DFT results

Formula	Theory	Remark	Result
amorphous Ga64In36 oxide	r2SCAN+rVV10	a learned potential made the glass	mass density (ρ) 5.87 g cm⁻³
a-Ga0.23La0.22Te0.55O1.78	r2SCAN+rVV10	a learned potential made the glass	high-frequency dielectric constant 4.07; static relative permittivity 18.0